DFT-r2SCAN run on Mn2PtPdNi4 (space group #47) finished: magnetic moment per atom = 1.4 μB/atom
PBE+D3(BJ) run on Cs2HgF4 (space group #139), (001)-plane biaxial strain: +1.5% finished: volume per atom = 23 Å3/atom